{"compound": "BeSi4O9", "space_group": "P42", "method": "HSE06 with spin-orbit coupling where it matters, at 300 K", "electron density-of-states effective mass (HSE06) [m_e]": 0.52}
{"compound": "tetragonal Ga4Sb2SnTe", "space_group": "I-42m, tetragonal", "system": "carriers: electrons", "method": "HSE06 with spin-orbit coupling where it matters, at 300 K", "electron density-of-states effective mass (HSE06) [m_e]": 0.04}
{"compound": "orthorhombic ordered Mg0.8Zn0.2O", "space_group": "Immm, orthorhombic", "method": "HSE06 with spin-orbit coupling where it matters, at 300 K", "electron density-of-states effective mass (HSE06) [m_e]": 0.35}
{"compound": "Ga4Al2O9", "space_group": "C2/m", "method": "HSE06 with spin-orbit coupling where it matters, at 300 K", "electron density-of-states effective mass (HSE06) [m_e]": 0.32}
{"compound": "monoclinic Hf3In2O9", "space_group": "C2, monoclinic", "system": "carriers: electrons", "method": "HSE06 with spin-orbit coupling where it matters, at 300 K", "electron density-of-states effective mass (HSE06) [m_e]": 0.45}
{"compound": "kotoite-type B2Cd3O6", "system": "carriers: electrons", "method": "HSE06 with spin-orbit coupling where it matters, at 300 K", "electron density-of-states effective mass (HSE06) [m_e]": 0.39}
{"compound": "SnTe3O8", "space_group": "Ia-3", "method": "HSE06 with spin-orbit coupling where it matters, at 300 K", "electron density-of-states effective mass (HSE06) [m_e]": 0.75}
{"compound": "SrCa2CdO4", "space_group": "R-3m", "method": "HSE06 with spin-orbit coupling where it matters, at 300 K", "electron density-of-states effective mass (HSE06) [m_e]": 0.50}
{"compound": "hexagonal BaGa4O7", "space_group": "P6_3/m, hexagonal", "system": "carriers: electrons", "method": "HSE06 with spin-orbit coupling where it matters, at 300 K", "electron density-of-states effective mass (HSE06) [m_e]": 0.32}
{"compound": "InGaO3", "space_group": "Pnma", "method": "HSE06 with spin-orbit coupling where it matters, at 300 K", "electron density-of-states effective mass (HSE06) [m_e]": 0.26}
{"compound": "h-BN-type MgO", "method": "HSE06 with spin-orbit coupling where it matters, at 300 K", "electron density-of-states effective mass (HSE06) [m_e]": 0.38}
{"compound": "Mg4Zn3O7", "space_group": "C2/m", "method": "HSE06 with spin-orbit coupling where it matters, at 300 K", "electron density-of-states effective mass (HSE06) [m_e]": 0.31}
{"compound": "hexagonal Be3O4Sr", "space_group": "P-62c, hexagonal", "method": "HSE06 with spin-orbit coupling where it matters, at 300 K", "electron density-of-states effective mass (HSE06) [m_e]": 0.49}
{"compound": "tetragonal Bi4O12Ti3", "method": "HSE06 with spin-orbit coupling where it matters, at 300 K", "electron density-of-states effective mass (HSE06) [m_e]": 0.52}
{"compound": "hexagonal Ge2MoN4", "space_group": "P-6m2, hexagonal", "system": "carriers: electrons", "method": "HSE06 with spin-orbit coupling where it matters, at 300 K", "electron density-of-states effective mass (HSE06) [m_e]": 0.81}
{"compound": "monoclinic Al6Be8Ge2Mg3N16", "space_group": "C2/m, monoclinic", "method": "HSE06 with spin-orbit coupling where it matters, at 300 K", "electron density-of-states effective mass (HSE06) [m_e]": 0.37}